Computed values

formula	system	functional	remark	reaction energy of the ligand uptake step [eV]
fluorinated (0001)-oriented alpha-phase Al₂O₃, fluorine areal density 15.3×10¹⁴ cm⁻²	reaction Al(HCOO)* + F* + HCOOH(g) → Al(HCOO)2* + HF(g) at a top Al atom (originally bonded to 3 O and 3 F), periodic surface cell, 1.37 nm² in area	ωB97M-V//r2SCAN+rVV10	not checked against measurements	0.60
α-AlF₃(011̄2) at its fivefold-coordinated site	reaction Al(HCOO)* + F* + HCOOH(g) → Al(HCOO)2* + HF(g) at a top Al atom (originally bonded to 5 F), periodic surface cell, 1.92 nm² in area	RPBE//r2SCAN+rVV10	not checked against measurements; a state may be metastable	0.88